anti-CdCl2-type Cs2O (R-3m), +2.4% biaxial strain in the (0001) plane by r2SCAN meta-GGA (remark: without LO-TO splitting) → ω<sub>max</sub>(Γ) 262 cm^-1
PbBi2Te4 (I-4m2) by r2SCAN meta-GGA (remark: doubtful: it includes the strain energy of another functional's geometry) → heat of formation -0.22 eV per atom [measured: PbBi2Te4 (R-3m): formation enthalpy = -150 kJ/mol]
ordered InGa0.5Al0.5Se3 (P-6m2) by MACE-MPA-0+D3(BJ) (machine-learned potential) → softest optical mode frequency at q = 0 (negative if unstable) -75.61 cm^-1
orthorhombic zinc metatitanate (ZnTiO<sub>3</sub>) (No. 74) by DFT-LDA → directionally averaged hole effective mass (harmonic mean) 1.177 mₑ